Computed values

The reaction [C4H9S]* + HfI4 → I* + [C4H9S]HfI3 at a full inhibitor layer of butanethiol (bound by BuSH → C4H9S* + ½ H2; 6.1 per nm²), less one molecule per cell, on bare W(110) slab (1.48 nm² of surface per supercell) was studied in rev-vdW-DF2//r2SCAN+rVV10 (remark: not checked against measurements; the reference layer relaxed to a lower form), where its reaction energy with the products still adsorbed, referenced to the separated reactants equals 0.11 eV and its net reaction energy with reactants and products at infinite separation equals 1.05 eV.

The reaction O-H* + Hf(NEtMe)4 → O-Hf(NEtMe)3* + HNEtMe (Hf(NEtMe)4 = tetrakis(ethylmethylamido)hafnium) on amorphous HfO2 with 6.7 OH per nm² (1.19 nm² cell) was studied in optB88-vdW//r2SCAN+rVV10 (remark: not checked against measurements; crowded by its periodic images; one patch of a glass that a learned potential made), where its net reaction energy with reactants and products at infinite separation equals -2.33 eV.

Within rev-vdW-DF2//r2SCAN+rVV10, the reaction HfCp(NMe2)3 → Hf(NMe2)3* + C5H5* (HfCp(NMe2)3 = (cyclopentadienyl)tris(dimethylamido)hafnium) on Ru(0001) with a (2×2) overlayer of 0.25 ML O in hcp hollow sites (1.01 nm² of surface per supercell) (remark: not checked against measurements) is found to have an adsorbed-product state energy with respect to the isolated reactants (with annealing of the surface) of -2.48 eV.

Within r2SCAN+rVV10, the reaction C2H5S* + H2 → EtSH + H* at a full inhibitor layer of ethanethiol (bound by EtSH → C2H5S* + ½ H2; 5.0 per nm²) on bare (100) face of TiN (1.78 nm² of surface per supercell) (remark: this method missed its lab check on layers' densities and losses) is found to have a net reaction energy with reactants and products at infinite separation of 1.62 eV.

Within optB88-vdW//r2SCAN+rVV10, the reaction MoO2(acac)2 → C10H13MoO6* + H* (by C-H scission; MoO2(acac)2 = bis(acetylacetonato)dioxomolybdenum) on bare Cu(111) slab (1.48 nm² of surface per supercell) (remark: not checked against measurements) is found to have a reaction energy with the products still adsorbed, referenced to the separated reactants of -1.27 eV.

The reaction O-H* + Ta(NtBu)(NMe2)3 → O-Ta(NHtBu)(NMe2)3* (Ta(NtBu)(NMe2)3 = (tert-butylimido)tris(dimethylamido)tantalum) at a full inhibitor layer of (dimethylamino)trimethylsilane (bound by SiMe3(NMe2) + H* → SiC3H9* + C2H7N; 2.8 per nm²), less one molecule per cell, on a-SiO2 with an OH site density of 4.1 sites/nm² (1.45 nm² of surface per supercell) was studied in ωB97M-V//r2SCAN+rVV10 (remark: not checked against measurements; one patch of a glass that a learned potential made; the slab has a lower form), where its reaction energy with the products still adsorbed, referenced to the separated reactants equals -1.47 eV.

Within HSE06-D3(BJ)//r2SCAN+rVV10, the reaction MoO2Cl2 → MoO2Cl* + Cl* at a full inhibitor layer of aniline (bound by aniline + OH* → C6H6N* + H2O; 3.6 per nm²), less one molecule per cell, on OH-terminated wz-CoO(0001), 5.7 bridge-bonded OH per nm², a model for cobalt's native oxide (1.40 nm² of surface per supercell) (remark: not checked against measurements; other bonds change too) is found to have a reaction energy with the products still adsorbed, referenced to the separated reactants of -3.47 eV.

The reaction MoCl5 → MoCl4* + Cl* at a full inhibitor layer of bis(dimethylamino)dimethylsilane (bound by SiMe2(NMe2)2 + H* → SiC4H12N* + C2H7N; 2.0 per nm²) on amorphous MoO3 with 4.1 OH/nm² (model of the native oxide on Mo) (1.46 nm² of surface per supercell) was studied in optB88-vdW//r2SCAN+rVV10 (remark: not checked against measurements; a product has no bond to the surface, and might desorb; a surface atom is drawn up, over an unknown barrier; one patch of a glass that a learned potential made), where its reaction energy with the products still adsorbed, referenced to the separated reactants equals -1.58 eV.

Within rev-vdW-DF2//r2SCAN+rVV10, the reaction O-[C3H9Si]* + Hf(NMe2)4 → O-Hf(NMe2)3* + [C3H9Si]NMe2 (Hf(NMe2)4 = tetrakis(dimethylamido)hafnium) at a full inhibitor layer of (dimethylamino)trimethylsilane (bound by SiMe3(NMe2) + H* → SiC3H9* + C2H7N; 3.3 per nm²), less one molecule per cell, on Si0.5Ge0.5(100) carrying OH on the Si and H on the Ge of each dimer, alternately on either side of the row (1.22 nm² of surface per supercell) (remark: not checked against measurements; one random arrangement of the alloy) is found to have a reaction energy with the products still adsorbed, referenced to the separated reactants of 0.68 eV and a net reaction energy with reactants and products at infinite separation of -0.26 eV.

The reaction N-H* + Ru(PhEt)(Et-chd) → N-Ru(Et-chd)(PhEt·H)* (Ru(PhEt)(Et-chd) = (1-ethyl-1,4-cyclohexadiene)(ethylbenzene)ruthenium) on amorphous Si3N4 with 4.3 F and 4.3 NH per nm² (1.16 nm² cell) was studied in optB88-vdW//r2SCAN+rVV10 (remark: not checked against measurements; its edge-sharing tetrahedra may be unusually reactive; one patch of a glass that a learned potential made; the slab has a lower form), where its adsorbed-product state energy with respect to the isolated reactants (with annealing of the surface) equals -0.37 eV.